At the DFT (PBEsol) level, As on Se's site in zinc-blende ZnSe (F-43m) (charge -1) shows an onsite force constant Φii of the arsenic atom along any direction of 12.1 eV/Å².